Computed values

gas-phase reaction Ti(OiPr)4 + H2 → TiH(OiPr)3 + iPrOH by r2SCAN-D4//PBE0-D3(BJ) (remark: not checked against measurements) → reaction enthalpy at 298 K 153.7 kJ/mol
α-cristobalite SiO2(101) surface with a single-silanol density of 4.9 nm⁻², reaction O-H* + SiMe(OMe)3 → O-SiMe(OMe)2* + MeOH (first ligand exchange), lateral cell area of 1.63 nm² by r2SCAN+rVV10 → zero-point correction to the activation barrier (from the adsorbed state) -0.12 eV, zero-point correction to the transition-state energy (relative to the separated reactants) -0.12 eV, zero-point correction to the adsorption energy before reaction 0.00 eV, zero-point correction to the reaction energy (from the separated reactants to the separated products) -0.03 eV
Y,Gd-codoped polar orthorhombic (Pca2_1) Hf0.5Zr0.5O2 with Y on 3.12% and Gd on 3.12% of the cation sites and compensating vacancies on 1.56% of the O sites, 0 GPa, Hf15Zr15YGdO63 quasirandom supercell, single configuration by DFT (LDA) (remark: not checked against measurements; 4f levels left out) → calculated band gap (counting any defect levels) 3.33 eV
amorphous InGaO_x (In/Ga = 1/1), H atom (of a hydroxyl; nearest O at 1.001 and 1.61 Å; its O has Ga at 1.98 Å (which has 5 O), Ga at 2.04 Å (5 O), In at 2.44 Å (5 O)) at interstitial H (charge -1; as a hydroxyl; nearest metals Ga at 2.4 Å, Ga at 2.5 Å, Ga at 2.5 Å, Ga at 2.8 Å and In at 2.9 Å) by HSE06 on r2SCAN geometries (remark: such values missed their lab check, which had only other elements; a learned potential made the glass; it may ionize in a larger cell; metals trap two of the electrons, and in HSE06 such forms are almost never as stable as charge +1; includes a lasting rearrangement of the glass) → quadrupole coupling C_Q of ²H 0.187 MHz, field-gradient asymmetry η 0.04
gas-phase dissociative electron attachment e⁻ + InMe(acac) → InMe⁻ + acac, acac: acetylacetonato by B2GP-PLYP-D3(BJ)//ωB97X-D3(BJ) (remark: not checked against measurements) → thermochemical threshold energy at 0 K 2.37 eV
amorphous In-Ga-Zn-O (In:Ga:Zn = 1:2:1), O atom (bonded to 1 In, 1 Ga and 2 Zn; 3.45 Å from the defect) at interstitial H (charge +1; as a hydroxyl; nearest metals Ga at 2.5 Å, In at 2.7 Å, Zn at 2.7 Å, In at 2.9 Å and Ga at 2.9 Å) by HSE06 on r2SCAN geometries (remark: such values missed their lab check; a learned potential made the glass) → quadrupole coupling C_Q of ¹⁷O 2.23 MHz
CHCHCHCC on Mo(111) by RPBE//rev-vdW-DF2 (remark: the same calculation in rev-vdW-DF2 missed its lab check) → formation energy (against CH4(g) and H2(g)) 5.48 eV
CHNH2(ads) on HfSi(210) (Si-term., b < c < a) by RPBE//rev-vdW-DF2 (remark: the same calculation in rev-vdW-DF2 missed its lab check) → formation energy (against CH4(g), NH3(g) and H2(g)) 1.40 eV
an isolated pair of neutral Ar and Se atoms, lowest electronic state found, relative to the separate atoms by scalar-relativistic ωB97M-V (remark: not checked against measurements) → interaction energy (1.1 Å apart) 76.39 eV, interaction energy (1.2 Å apart) 50.08 eV, interaction energy (1.3 Å apart) 32.74 eV, interaction energy (1.4 Å apart) 21.42 eV, interaction energy (1.5 Å apart) 14.07 eV, interaction energy (1.6 Å apart) 9.307 eV
acetone adsorbed on TiN(111), with a full layer of O in the places of the next N, and H on one O in three, 1.08 intact molecules per nm² by r2SCAN+rVV10 (remark: not checked against measurements; an idealized termination) → adsorption energy (negative if bound) -0.69 eV
elementary step AlCl4* + * → AlCl3* + Cl* on Al3Ti(110) with Al termination by optB88-vdW//rev-vdW-DF2 (remark: the same calculation in rev-vdW-DF2 missed its lab check) → activation barrier from the adsorbed reactant 0.01 eV
CHCO* → CHC* + O* on Ru(0001) by RPBE//rev-vdW-DF2 → activation barrier from the adsorbed reactant 1.41 eV
4H-SiC, substitutional chlorine impurity at the carbon site, 4H structure, h site of the C sublattice, defect charge +3, scattering by free carriers omitted, mean over directions by PBEsol (partly with r2SCAN force constants) + T-matrix and Boltzmann transport (remark: the same calculation in r2SCAN missed its lab check on dopants that give free carriers; the defect's scattering is probably a little low; from a small supercell, whose images affect the defect strongly) → lattice thermal conductivity at 300 K (1e17 defects/cm³) 424 W/(m K), lattice thermal conductivity at 300 K (1e18 defects/cm³) 416 W/(m K), lattice thermal conductivity at 300 K (1e19 defects/cm³) 359 W/(m K), lattice thermal conductivity at 300 K (1e20 defects/cm³) 213 W/(m K), lattice thermal conductivity at 300 K (1e21 defects/cm³) 95.8 W/(m K)
LaNiIn4 (Cmcm), r2SCAN structure, axes a < c < b by HSE06 + Boltzmann transport with a constant relaxation time (remark: the same calculation in r2SCAN missed its lab check on Hall coefficients for a constant mean free path; a component's sign depends on the scattering that is assumed) → ordinary weak-field Hall coefficient at 295 K (negative if electron-like) (field along a) 1.75 ×10⁻¹⁰ m³/C, ordinary weak-field Hall coefficient at 295 K (negative if electron-like) (field along b) 2.32 ×10⁻¹⁰ m³/C, ordinary weak-field Hall coefficient at 295 K (negative if electron-like) (field along c) 2.94 ×10⁻¹⁰ m³/C, ordinary weak-field Hall coefficient at 295 K (negative if electron-like) (averaged over directions) 2.33 ×10⁻¹⁰ m³/C
Al3Sc (Pm-3m), Ir on Al's site, rich limits set by the pure elements or spontaneous vacancies, ignoring other compounds by DFT-r2SCAN (remark: not checked against measurements) → solution energy (Al-rich, Ir from bulk Ir) -1.40 eV, solution energy (Sc-rich, Ir from bulk Ir) -2.06 eV
one Ga atom on defect-free freestanding single-layer 1H-NbS2 by rev-vdW-DF2 (remark: not checked against measurements) → barrier to pass through the sheet from where it lands 4.16 eV